Calculated properties

PtLi2O2 in Immm by r2SCAN meta-GGA -> calculated band gap 2.09 eV
CsAlSiS4 in I-4 by r2SCAN+rVV10 -> volume 27.3 Å³ per atom
PtBa2O2 in I4/mmm by HSE06 hybrid DFT -> calculated band gap 1.57 eV
Pt3CuO6 in Cmmm by HSE06 hybrid DFT -> band gap by HSE06 0.16 eV
VOF3 in Pmm2 by r2SCAN+D4 -> density 2.08 g/cm³ [experimental value: VOF3 (phase not stated): density = 2.459 g/cm³ (293 K, pycnometry)]
FeOF in Pmn21 by r2SCAN+U+rVV10 -> density 4.59 g/cm³, energy above competing phases 9 meV/atom [experimental value: FeOF (rutile, P42/mnm): density = 4.55 g/cm³ (single crystal, X-ray density, X-ray cell)]
La4O4(SO4)S in C2 by r2SCAN meta-GGA -> density 5.19 g/cm³, cohesive energy 6.25 eV/atom
orthorhombic Ca2Si by DD-RSH-CAM -> calculated band gap 0.67 eV [experimental value: band gap = 0.9 eV (298 K)]
LiGaH4 in P3121 by r2SCAN meta-GGA -> energy of formation -0.14 eV per atom
WF4 in I4/mmm by r2SCAN+U -> energy of formation -2.60 eV per atom
In2ZnBr4 in P42/mcm by r2SCAN+rVV10 -> net moment 0.00 μB per atom
ScNaS2 in R-3m by an optimally tuned hybrid (PBE-based) -> calculated excess of the least direct gap over the band gap, by the optimally tuned hybrid 0.99 eV, tuned share of exact exchange at short range 31.7 %, spread of the Wannier function that it's tuned on 2.16 Å²
FeMnSiN3 in Cc by r2SCAN meta-GGA -> energy of formation -0.72 eV per atom
CuBr2 in C2/m by r2SCAN+rVV10 -> density 4.93 g/cm³, energy above competing phases -89 meV/atom, cohesive energy 2.79 eV/atom [experimental value: density = 4.77 g/cm³ (monoclinic, 298 K), cohesive energy = 169 kcal/mol (298 K)]
Ba2BN2H in Cmcm by r2SCANh -> calculated least direct gap 2.87 eV, density 4.51 g/cm³, energy above competing phases 38 meV/atom
Ru4Pt5Pb in Cmmm by GGA-PBE -> bulk modulus 215 GPa
PtGdGeH in P-6m2 by r2SCAN meta-GGA -> density 11.26 g/cm³, energy above competing phases 16 meV/atom, cohesive energy 4.87 eV/atom, states at Fermi level 0.35 per eV per atom
CaCuO2Br in Cmcm by r2SCANh -> calculated band gap 1.92 eV
FeMn3Zr2 in P63/mmc by r2SCAN meta-GGA -> volume 16.1 Å³ per atom
K3Nb5O10 in C2 by GGA-PBEsol -> volume 13.8 Å³ per atom
Sn3Pt2La3 in Cmcm by r2SCAN meta-GGA -> volume 26.3 Å³ per atom
Sn2Pb13Ta2Se3 in P-6m2 by r2SCAN meta-GGA -> net moment 0.00 μB per atom
AlOsMnCr in F-43m by r2SCAN meta-GGA -> largest atomic moment 3.48 μB, magnetisation 0.00 T, size of the spin polarisation at Fermi level 0.0 %, lead of parallel spins over the best other order -197 meV per magnetic atom
BaRaLi4Te4 in Cmmm by HSEsol -> calculated least direct gap 1.98 eV, density 5.33 g/cm³